DFT results

formula & symmetry & system & functional & remark & result \\
\hline
Si$_{13}$C & Imm2 & neutral $\mathrm{V_{Si}}$ defect (site 4 of 7), cell size N$_{atoms}$ = 28 & r2SCAN+rVV10 & doubtful: the moment doesn't fit the electron count, so bands are partly filled on this k-mesh & total magnetic moment per cell 0.997 μ_B; maximum spin magnetic moment on a single atom 0.154 μ_B \\
InPt$_6$Mg$_5$ & Immm & (001) face, 6.3 Å thick film & r2SCAN & - & calculated band gap E$_g$ 0.00 eV \\
SnNiRhLaSb & P4/nmm & - & r2SCAN & - & formation energy -0.81 eV atom⁻¹ \\
Zn$_8$N$_4$H$_3$F & C222 & - & MS1 & - & formation energy 0.04 eV atom⁻¹ \\
Al$_2$CoIr$_2$MnTi$_2$ & P$\bar{4}$m2 & $\mathrm{Zn_{Mn}}$ defect, 1 out of 4 & PBEsol & - & near-Fermi-level density of states (DOS, window half-width ≈ 0.4 eV) 0.439 states/eV per atom; spin polarization around the Fermi energy 30.84 %; total magnetic moment per cell 1.425 μ_B; maximum spin magnetic moment on a single atom 0.662 μ_B \\
AlPd$_3$Sr$_2$Si$_4$ & P$\bar{4}$m2 & neutral $\mathrm{Al_{i}}$ defect, 30-atom host supercell, chemical potentials taken from the elemental phases & optB88-vdW & doubtful: it includes the strain energy of another functional's geometry & energy of formation 2.26 eV \\
Au$_2$Ni$_{10}$SrB$_6$ & P1 & closely spaced dopants & r2SCAN+SOC & - & near-Fermi-level density of states (DOS, window half-width ≈ 0.4 eV) 0.432 states/eV per atom \\
SnZrS$_4$ & C2/m & - & LDA & - & calculated width of the largest electronic gap close to E$_F$ 0.879 eV; calculated gap between the highest occupied and lowest unoccupied levels 0.879 eV \\
HgSbTeI & Cm & (010) face, 10.6 Å thick film & revTPSS & doubtful: it includes the strain energy of another functional's geometry & specific surface energy 0.29 J m-2 \\
Y4AgIn & P4/mmm & - & r2SCAN & - & volume 28.3 Å³/atom \\
BaCu2InS4 & I-42m & neutral In-on-Ba antisite, 32-atom cell, from the pure elements & LDA & doubtful: it includes the strain energy of another functional's geometry & energy of formation 4.69 eV \\
V$_3$SrO$_7$ & Pmmn & $\mathrm{Ta_{V}}$ defect (9-fold site), 1 out of 12 & HSE06 & doubtful: it includes the strain energy of another functional's geometry & substitution energy E$_{sub}$ 0.91 eV \\
Ga$_3$PdSc$_4$ & Pmm2 & $\mathrm{Hf_{Sc}}$ defect (next to 7 Ga), 1 out of 16 & HSE06 & - & near-Fermi-level density of states (DOS, window half-width ≈ 0.4 eV) 0.541 states/eV per atom \\
Pd2SnP & Pnma & - & PBEsol & - & formation energy -0.50 eV atom⁻¹ \\
Mn2CoO6 & P-31m & sheet, 1 layer & rev-vdW-DF2+SOC & doubtful: the run may have ended in a false, metastable or unconverged electronic or spin state & conduction band minimum below the vacuum level 7.79 eV \\
Mg$_3$Se$_2$Te & Cc & $\mathrm{Sb_{Se}}$ defect (site 1 of 2), 1 out of 16 & PBEsol & - & calculated width of the largest electronic gap close to E$_F$ 1.254 eV; calculated gap between the highest occupied and lowest unoccupied levels 0.269 eV \\